Calculated properties

| formula | space group | case | method | remark | workfunction [eV] |
|---|---|---|---|---|---|
| intermetallic ZnGa₄Al₅ | P2/m, No. 10 | (110) face, thickness t = 8.1 Å | r²SCAN | - | 4.4 |
| intermetallic NbRh₅ | Cmmm, No. 65 | (100) face, thickness t = 3.8 Å | HSE | - | 4.8 |
| intermetallic Ba₃Pd₃Cu | - | thin film exposing the (001) face, ca. 15 Å thick, in the ordered crystal's own setting | HSEsol+SOC | - | 2.5 |
| Ti2V2W3 | R-3m | (10-11) surface, 3.7 Å film | HSE | - | 3.6 |
| Ta₂MoS₅Se | Cm, No. 8 | two-dimensional structure, 2 layers thick | rVV10 | doubtful | 5.9 |
| intermetallic Pd₅Ag | Cmmm, No. 65 | (010) face, thickness t = 11.7 Å | GGA-PBEsol | - | 5.2 |
| intermetallic Fe₃CoPt₄ | P4/mmm, No. 123 | (110) face, thickness t = 5.7 Å | r²SCAN | - | 4.9 |
| intermetallic PtPd₈Sn₂ | Immm, No. 71 | (001) face, thickness t = 11.8 Å | GGA-PBEsol | - | 4.9 |
| lanthanum zinc silicide LaZnSi | P6₃/mmc, No. 194 | (112̄0) face, thickness t = 8.3 Å | r²SCAN | - | 3.5 |
| LuVO3 | Pnma | (001) surface, 5.1 Å film | WC | - | 3.4 |
| cerium diphosphide (CeP₂) | P2₁/c, No. 14 | (010) face, thickness t = 6.2 Å | PBEsol+SOC | - | 3.4 |
| CaNiCN | P4/nmm, No. 129 | (100) face, thickness t = 10.3 Å | LDA | - | 3.3 |